formula	case	theory	remark	result
unsupported 6-cation-layer ZrO2 (001) slab cleaved from the tetragonal P42/nmc phase	indexing cell: 3.6 × 3.6 × 5.2 Å, surface substitution: O → 2 F, count on each face: 1 per 26 Å² cell	HSE06 on r2SCAN+rVV10 geometries	not checked against measurements; the film left that phase as it relaxed, and what it became depends on the search	excess energy normalised to surface area, averaged over both sides, taking the crystal and free HF and H2O at 0 K as zero -0.394 J/m^2; ΔE vs. bulk m-phase (P21/c) and free HF and H2O at 0 K -10.5 meV per cation
a free-standing (101) film of 6 cation layers cut from polar orthorhombic (Pmn21) HfO2	indexed on a 3.4 × 5.1 × 3.8 Å cell, with 1 H2O taken up on each face per 26 Å² cell, faces named by its polarization as cut	one-shot HSE06 on r2SCAN+rVV10 orbitals and geometries	not checked against measurements; the film left that phase as it relaxed, and what it became depends on the search	surface excess energy per unit area relative to the parent crystal and gaseous H2O at 0 K, averaged over both sides 0.266 J/m^2; E − E_ref (ref.: bulk monoclinic P21/c with isolated H2O at 0 K) 208.6 meV per cation
(0001)-cut slab of B4 (wurtzite, P63mc) AlN with 6 cationic layers and vacuum on both sides	2×2 cell, adsorbates: NH2⁻ (positive face) and H⁺ (negative face), coverage 1 per 33 Å² on each face	r2SCAN+rVV10	not checked against measurements; unsure, as the film's gap is nearly or fully closed in r2SCAN+rVV10; without spin, though a triplet is lower in r2SCAN+rVV10; includes the effect of the field from its faces' net charge; it may have no barrier to the lower form; only metastable	surface excess energy per unit area relative to the parent crystal and gaseous NH3 at 0 K, averaged over both sides 2.697 J/m^2; E − E(bulk P63mc wurtzite + free NH3) at 0 K 467.5 meV per cation; energy relative to the most stable structure found for this film 114 meV per cation
Pca2_1 Hf0.5Zr0.5O2 (001) slab in vacuum (8 cation layers)	c is the polar axis, cation planes alternate between Hf and Zr, equilibrium in-plane lattice, areas of the original cut, nothing adsorbed, face names follow the as-cut polarization	PBEsol on r2SCAN+rVV10 geometries	not checked against measurements; the film left that phase as it relaxed, and what it became depends on the search	slab energy in excess of the bulk crystal divided by the total area of both surfaces 1.254 J/m^2; relative energy with the bulk monoclinic (P21/c) phase set to zero 314.6 meV per cation